Formula	Space group	Functional	Remark	E$_f$ [eV per atom]
Pb$_2$Sn$_4$S$_4$TeSe	Cm, No. 8	r²SCAN	-	-0.45
MoMnFeAl	F$\bar{4}$3m, No. 216	HSE06	doubtful: it includes the strain energy of another functional's geometry	0.42
Fe$_5$Co$_6$Al	Immm, No. 71	HSE06	doubtful: it includes the strain energy of another functional's geometry	-0.44
CrIrGa$_2$	Fm$\bar{3}$m, No. 225	PBEsol	-	-0.22
ZnVO$_3$	Cmcm, No. 63	PBEsol	-	-2.01
La$_3$FeGa$_3$Ge$_2$	P$\bar{6}$2m, No. 189	r2SCAN+rVV10	-	-0.61
MnRuBiP$_3$	Pm, No. 6	PBEsol	-	-0.26
CoNiSn$_4$	R$\bar{3}$m, No. 166	r2SCAN+rVV10	doubtful: it includes the strain energy of another functional's geometry	-0.09
Ni$_4$In$_2$Sn$_5$Bi	P$\bar{4}$2m, No. 111	r2SCAN+rVV10	-	-0.13
Hg$_2$SiGeS$_2$	Pc, No. 7	PBEsol	-	-0.13
Pt$_3$PdSe$_8$	R$\bar{3}$m, No. 166	r2SCAN+D3(BJ)	-	-0.39
Sc2MnRh3	Cmmm	LDA	doubtful: it includes the strain energy of another functional's geometry	-0.68